Simulation summary

[HSE06] zirconium rhodium arsenide ZrRhAs (Pnma) (remark: doubtful): computed band gap = 0.22 eV